DFT results

Task: estimate the r2SCAN+rVV10 with HSE06 band edges result for AlSb (100) with an InGaSb2 (001) [zincblende (100)] overlayer, lattice match 2 (remark: not checked against measurements).
Answer: valence band offset Ev(InGaSb2) − Ev(AlSb) 0.59 eV and conduction band offset Ec(InGaSb2) − Ec(AlSb) -0.85 eV